Calculated properties

We ran vdW-DF on Ta2TiWCo8 in P-4m2, No. 115 and found that its magnetization M is 0.29 Bohr magnetons per atom.

When CsIrF6 in R-3m, No. 166 ([0001] axis strained uniaxially by +1.5%) is calculated with DFT (PBEsol), the magnetization M is 0.25 Bohr magnetons per atom.